O interstitial at the asymmetric 22° (10 -9 -1 7)/(5 -11 6 7) grain boundary in hcp Ru, MLIP stability rank 55/136 (rank 1 most stable), solute coverage 0.84 atoms/nm² by DFT (r2SCAN) (remark: not checked against measurements) → segregation energy, E_seg = E(segregated) − E(most stable site in bulk Ru) -1.50 eV